Computed values

Formula	Space group	Functional	Volume [Å^3/atom]
Ca2RhIrSi2	Ibam	r2SCAN	20
RbPu2O7	Imma	r2SCAN	17
ZrTi2N	Cmmm	r2SCAN	15
GeVO4	I-4	r2SCAN+U	18
Y3Pd2Au3	P-62m	r2SCAN	21
Ho2CuGe6	Amm2	r2SCAN	19
Pd3AuAl2	P21/m	r2SCAN	15
K3PaO4	Cmmm	r2SCAN	18
Ca2EuCu2O4Cl2	I4/mmm	r2SCAN+U	15
Y5GaSe5	C2/m	r2SCAN+rVV10	26
Zr2NbIn	P4/mmm	r2SCAN	21
MoMn2Ir	Imm2	r2SCAN	14
Sc12MgIn3	P4/mmm	r2SCAN	23
Ba2LuNpO6	Fm-3m	r2SCAN+U	16
Cr6CoRh5	Immm	r2SCAN	13
Rb3PuF7	Cm	r2SCAN	21